O-site vacancy in a low-density amorphous InGaZnO4 model (5.24 g/cm³) (168-atom supercell, sample 6) was studied in HSE06 + transition-state theory with r2SCAN prefactors (remark: a learned potential made the glass; not checked against measurements; corrected for the glass's own relaxation), where its log10 of the Arrhenius prefactor of the diffusivity in cm²/s for charge +2 between 100 and 400 °C equals 0.4.